{"compound": "unsupported (101) nanosheet comprising 5 cationic layers of t-Hf0.5Zr0.5O2 (P42/nmc)", "system": "Miller indices referred to a 3.6 × 3.6 × 5.2 Å cell, alternating Hf and Zr planes, 2 H2O adsorbed per 45 Å² cell on each surface", "method": "PBEsol on r2SCAN+rVV10 geometries", "remark": "not checked against measurements; it may have no barrier to the lower form; only metastable", "energy measured from the monoclinic (P21/c) bulk and a reservoir of free H2O at 0 K [meV per cation]": 180.8}
{"compound": "substrate-free HfO2 film 5 cation layers thick, cut parallel to the (111) plane of the monoclinic P21/c crystal", "system": "2 H2O adsorbed on each surface per 49 Å² cell", "method": "r2SCAN+rVV10", "remark": "not checked against measurements", "energy measured from the monoclinic (P21/c) bulk and a reservoir of free H2O at 0 K [meV per cation]": 156.8}
{"compound": "unsupported (100) nanosheet comprising 6 cationic layers of antipolar Pbca-ZrO2", "system": "orientation given for a 10.1 × 5.3 × 5.1 Å bulk cell, each surface carrying 3 adsorbed H2O per 27 Å²", "method": "HSE06 on r2SCAN+rVV10 geometries", "remark": "not checked against measurements", "energy measured from the monoclinic (P21/c) bulk and a reservoir of free H2O at 0 K [meV per cation]": -33.1, "E_rel of the parent crystal (reference: bulk monoclinic P21/c) [meV per cation]": 55.1}